Computed values

BAs (F-43m) with Mg on 1.56% of the B sites (5.7×10²⁰ cm⁻³), periodic array of neutral dopants, at the undoped r2SCAN lattice, no spin-orbit coupling / TASK on r²SCAN geometries (remark: the same calculation in HSE06 missed its lab check; the mass is rough, as the band is strongly mixed) / hole conductivity effective mass: 0.355 m_e / plasma energy E$_{p}$ without background dielectric screening: 1.49 eV
amorphous gallium-zinc oxide (1:1 Ga:Zn), O atom (bonded to 1 Ga and 2 Zn; 2.72 Å from the defect) at interstitial H (charge +1; as a hydroxyl; nearest metals Zn at 2.5 Å, Ga at 2.5 Å, Zn at 2.5 Å, Zn at 2.6 Å and Ga at 2.8 Å) / r²SCAN (remark: such values missed their lab check; a learned potential made the glass; includes a lasting rearrangement of the glass) / ¹⁷O NMR quadrupolar coupling parameter C_Q: 5.43 MHz / EFG tensor asymmetry: 0.25
an N vacancy near the interface of SiO2 on GaN(1-100), 1.7 Å into the GaN from interface 1, at a site bonded to 4 Ga / HSE06 (remark: one site in one model; the defect moves or rebonds away from this site; its rebonding leaves an atom further out short of a bond; this method missed its lab check) / effective electron correlation energy, U_eff, of the defect in charge state +1: 3.75 eV
the gas-phase oxidative addition RuCl4 + SiH2Cl2 → Ru(SiH2Cl)Cl5 / ωB97X-D3(BJ) (remark: a ground state's spin is unsure) / Hirshfeld stockholder charge of the first reactant's ruthenium atom: 0.51 e